DFT results

alpha-gallium(III) oxide, substitutional C impurity at the O site (C(O)) | DFT-HSE06 (remark: an unsure finite-size correction; the host's gap may be too narrow) | transition level above valence band (+6/+4) 2.19 eV | transition level below conduction band (+6/+4) 2.45 eV
t-phase HfO₂ (space group P42/nmc) with 12.5 cation% Sc and 6.25 cation% Mo, no applied stress, one SQS realization with cell contents Hf₂₆Sc₄Mo₂O₆₄ | DFT-r2SCAN (remark: not checked against measurements; the tetragonal cell is distorted, and is tetragonal only on average) | shortest edge of the pseudocubic cell 5.057 Å | middle edge of the pseudocubic cell 5.079 Å | longest edge of the pseudocubic cell 5.181 Å